Calculated properties

crystal  space group  system  functional  remark  result
4H-silicon carbide  -  B–As complex (B(C)–As(Si)), 4H polytype, charge +1, spin 1/2, on the quasi-cubic site of C and the quasi-cubic site of Si, about C1 symmetry, nucleus: Si with 3 C at 1.87 to 1.90 Å and 1 B at 2.00 Å, 2.0 Å from the atom with the most spin  PBEsol on HSE06 geometries  probably depends on the cell's size  net spin on the atom (in its Voronoi cell) 0.047 electrons
monoclinic hafnium oxide  P21/c, no. 14  Rh substituting for Hf, charge 0, spin 1/2, about C1 symmetry, nucleus: Hf with 7 O at 2.04 to 2.25 Å, 3.85 Å from the atom with the most spin  HSE06  -  net spin on the atom (in its Voronoi cell) 0.004 electrons; net d spin on the atom (in its PAW sphere) 0.003 electrons
ordered Hf0.5Zr0.5O2  Pc, no. 7  C–Al complex (C(O)–Al(Zr)), polar orthorhombic phase, Hf and Zr in alternate (001) planes, charge 0, spin 1/2, on the O site with 1 Hf and 2 Zr at a mean 2.11 Å, about C1 symmetry, nucleus: Hf with 7 O at 2.09 to 2.24 Å, 3.11 Å from the atom with the most spin  PBEsol on HSE06 geometries  -  net spin on the atom (in its Voronoi cell) 0.010 electrons
silicon-I  -  Na–Pt complex (Na(i)–Pt(Si)), charge 0, spin 1/2, about C1 symmetry, nucleus: Si with 4 Si at 2.35 to 2.50 Å and 1 Na at 2.74 Å, 3.89 Å from the atom with the most spin  HSE06  the ground state is unsure  net spin on the atom (in its Voronoi cell) 0.036 electrons; net s spin on the atom (in its PAW sphere) 0.003 electrons; net p spin on the atom (in its PAW sphere) 0.011 electrons; net d spin on the atom (in its PAW sphere) 0.001 electrons
wurtzite AlN  P63mc  Ru on Al's site, charge -1, spin 1, about C3v symmetry, nucleus: Ru with 4 N at 2.11 to 2.13 Å, part of the defect and with the most spin  PBEsol on HSE06 geometries  the ground state is unsure  net spin on the atom (in its Voronoi cell) 1.301 electrons